First-principles data

P substitutional at the Mo site of freestanding single-layer 2H-MoS2 by r²SCAN+rVV10 (remark: a lower bound, as the guest's own compounds aren't counted; not checked against measurements) => formation energy when neutral (Mo-rich, with P from black P) 5.34 eV, formation energy when neutral (S-rich, with P from black P) 2.57 eV